Formula; Case; Theory; Remark; Electron affinity χ of the positively poled surface, referenced to the bulk conduction band minimum [eV]; Bulk-referenced electron affinity (negative polarization face) [eV]
freestanding (111)-oriented Hf0.5Zr0.5O2 thin film 5 cation layers thick, cut from the ferroelectric orthorhombic Pca2_1 phase; polar c axis, alternating Hf/Zr planes, (1×2) surface cell, 1 O²⁻ added to the positive face and as many removed from the negative face per 91 Å²; one-shot HSE06 on r²SCAN+rVV10 orbitals and geometries; "not checked against measurements; the k-mesh can miss a band edge"; 2.30; 2.04